First-principles data

| crystal | symmetry | system | functional | theoretical smallest direct gap [eV] |
|---|---|---|---|---|
| Mo$_{3}$S$_{6}$Te$_{2}$W | No. 156 | - | DFT-r2SCAN | 1.424 |
| AlCuHg$_{2}$S$_{4}$ | No. 121 | - | LDA+U | 0.494 |
| FN$_{3}$O$_{2}$S | No. 9 | - | MGGAC | 5.382 |
| BaO$_{6}$SbScSr | No. 8 | - | DFT-HSE06 | 5.528 |
| NaTe$_{2}$Tl | No. 115 | - | HSE12s | 0.705 |
| AsBIn$_{3}$P$_{3}$ | No. 38 | - | DFT-HSE06 | 0.740 |
| orthorhombic InO$_{3}$Y | - | under 4.5 GPa pressure | HISS+SOC | 5.545 |
| Cu2GaAlOSe3 | P1 | on the lattice of Cu2InAlOSe3 | DFT-HSE06 | 1.597 |